Simulation summary

crystal; system; theory; remark; result
(-111) face of monoclinic-phase HfO2 hydroxylated to 2.3 terminal and 2.3 bridging OH nm⁻² with 2.3 coadsorbed H2O nm⁻²; "O atom (bonded to Ru; accepting an H bond from O) of intact adsorbed RuO4, coverage 0.76 per nm²"; r²SCAN ΔSCF on r²SCAN+rVV10 geometries; "not checked against measurements; a bond of the surface opens"; initial-state contribution to the oxygen 1s chemical shift from oxygen bonded to ruthenium in RuO4 vapour -1.52 eV
(101) surface of α-cristobalite SiO2 with a single-silanol density of 4.9 nm⁻²; "O atom (in C4H12NO3Si; bonded to 2 O) of the adsorbed product of the step O-SiMe2(NMe2)* + O3 → O-SiMe(NMe2)(OOOMe)* (earlier: SiMe2(NMe2)2 binds at O-H and loses NMe2 as HNMe2), coverage 0.61 per nm²"; r²SCAN ΔSCF on r²SCAN+rVV10 geometries; "its lab check passed, but had no case like this; the product may have lower forms"; O 1s initial-state shift vs. the substrate line 2.77 eV